DFT results

β-SrCN2 [R-3m], +0.8% biaxial strain in the (0001) plane; GGA-PBEsol (remark: doubtful); mean lattice thermal conductivity at 300 K: 9.232 W/(m K); lattice thermal conductivity across the c axis at 300 K: 8.874 W/(m K); lattice thermal conductivity along the c axis at 300 K: 9.949 W/(m K); mean lattice thermal conductivity at 300 K with a single isotope of each element: 9.265 W/(m K)
Cd2SrAs2 [P-3m1]; GGA-PBEsol; volume: 25.1 Å³ per atom